DFT (PBEsol) gives WC (space group P-6m2, no. 187) (WC-type structure, in biaxial tension in (0001), equal strains in the plane, free along its normal) a mean in-plane true stress (at 12% biaxial strain) of 64.0 GPa and a mean in-plane true stress (at 14% biaxial strain) of 68.2 GPa. DFT (PBEsol) predicts that PtAl2 (space group Fm-3m) (fluorite-type structure, in biaxial tension in (110), equal strains in the plane, free along its normal) has a mean in-plane true stress (at 0.8% biaxial strain) of 1.42 GPa, a mean in-plane true stress (at 2% biaxial strain) of 3.00 GPa and a mean in-plane true stress (at 3% biaxial strain) of 3.90 GPa. RPBE gives Ru (space group Fm-3m, no. 225) (in biaxial tension in (111), equal strains in the plane, free along its normal) (remark: past the first instability in r2SCAN) a mean in-plane true stress (at 16% biaxial strain) of 37.6 GPa. RPBE predicts that NbN (space group Fm-3m) (in biaxial tension in (110), equal strains in the plane, free along its normal) (remark: in r2SCAN the structure is unstable, or nearly so, even before it's strained) has a mean in-plane true stress (at 24% biaxial strain) of 51.4 GPa, a mean in-plane true stress (at 26% biaxial strain) of 51.9 GPa, a mean in-plane true stress (at 28% biaxial strain) of 51.7 GPa, a mean in-plane true stress (at 30% biaxial strain) of 51.3 GPa and a mean in-plane true stress (at 32% biaxial strain) of 50.7 GPa.